{"compound": "monoclinic Sn4PbGeSe6", "space_group": "C2/m", "method": "DFT-PBE", "remark": "doubtful: it includes the strain energy of another functional's geometry", "E_form [eV/atom]": -0.41}
{"compound": "trigonal LiAgB2C2", "space_group": "P-3m1", "method": "vdW-DF-cx", "remark": "doubtful: it includes the strain energy of another functional's geometry", "E_form [eV/atom]": -0.02}
{"compound": "orthorhombic Rb2S", "space_group": "Pnma", "observed": "Rb2S (Fm-3m): formation enthalpy -348.3 kJ/mol (298 K)", "method": "SevenNet-l3i5+D3(BJ) (machine-learned potential)", "E_form [eV/atom]": -1.13}
{"compound": "AsSbSeTe2", "system": "ultrathin sheet", "method": "MACE-MPA-0+D3(BJ) (machine-learned potential)", "E_form [eV/atom]": -0.02}
{"compound": "cubic Mn2SiO4", "space_group": "Fd-3m", "observed": "Mn2SiO4 (Pnma): formation enthalpy -1730.5 kJ/mol, or -2.5622 eV/atom (298 K)", "method": "MS2", "remark": "not the ground state; doubtful: it includes the strain energy of another functional's geometry", "E_form [eV/atom]": -2.13}
{"compound": "TiMoCSn", "space_group": "Pmm2", "method": "DFT (LDA)", "remark": "doubtful: it includes the strain energy of another functional's geometry", "E_form [eV/atom]": 0.76}
{"compound": "monoclinic InAlPAs", "space_group": "Pm", "method": "DFT-PBE", "remark": "doubtful: it includes the strain energy of another functional's geometry", "E_form [eV/atom]": -0.36}
{"compound": "In2AlN3", "space_group": "C2/c", "method": "MACE-MPA-0 (machine-learned potential)", "E_form [eV/atom]": -0.13}
{"compound": "trigonal Zr2VCN2", "space_group": "P-3m1", "method": "SCAN", "remark": "doubtful: it includes the strain energy of another functional's geometry", "E_form [eV/atom]": -1.34}
{"compound": "rhombohedral Pb3Sn", "space_group": "R3m", "method": "DFT-PBEsol", "remark": "doubtful: it includes the strain energy of another functional's geometry", "E_form [eV/atom]": 0.26}
{"compound": "orthorhombic GaPO4", "space_group": "Pnma", "observed": "GaPO4 (trigonal, P3121): formation enthalpy -2.441 eV/atom", "method": "rSCAN", "remark": "doubtful: it includes the strain energy of another functional's geometry", "E_form [eV/atom]": -2.34}
{"compound": "trigonal V3RuCN3", "space_group": "P3m1", "method": "r2SCAN+rVV10", "E_form [eV/atom]": -0.77}
{"compound": "In4ScYAs5N", "space_group": "P3m1", "method": "PET-OMat-S (machine-learned potential)", "E_form [eV/atom]": -0.33}
{"compound": "monoclinic Au2Ag3In5Bi2", "space_group": "Cm", "method": "revPBE", "remark": "doubtful: it includes the strain energy of another functional's geometry", "E_form [eV/atom]": 0.04}
{"compound": "cubic InGaSb2", "space_group": "F-43m", "method": "DFT-PBE", "E_form [eV/atom]": -0.12}
{"compound": "orthorhombic WMoGeSi3", "space_group": "Amm2", "method": "TPSS", "remark": "doubtful: it includes the strain energy of another functional's geometry", "E_form [eV/atom]": -0.38}
{"compound": "orthorhombic TiSi3O8", "space_group": "Immm", "method": "MACE-MPA-0 (machine-learned potential)", "E_form [eV/atom]": -2.83}
{"compound": "tetragonal PtCu2Al3", "space_group": "P4/mmm", "method": "PET-OMat-S (machine-learned potential)", "E_form [eV/atom]": -0.45}
{"compound": "Na2TaNbO6", "space_group": "P4/mmm", "method": "RPBE", "E_form [eV/atom]": -2.57}
{"compound": "tetragonal BiPb2NbO6", "space_group": "P4/mmm", "method": "DFT-r2SCAN", "E_form [eV/atom]": -1.62}
{"compound": "orthorhombic GaAlPSb", "space_group": "Pmm2", "method": "DFT-r2SCAN", "remark": "doubtful: it includes the strain energy of another functional's geometry", "E_form [eV/atom]": -0.35}
{"compound": "orthorhombic BaLaAl2Ge2", "space_group": "Pmm2", "method": "DFT-r2SCAN", "remark": "doubtful: it includes the strain energy of another functional's geometry", "E_form [eV/atom]": -0.63}
{"compound": "trigonal In2MnGeTe5", "space_group": "P3m1", "method": "rev-vdW-DF2", "E_form [eV/atom]": -0.15}
{"compound": "TiWAl6", "space_group": "C2/m", "method": "LAK", "remark": "doubtful: it includes the strain energy of another functional's geometry", "E_form [eV/atom]": -0.32}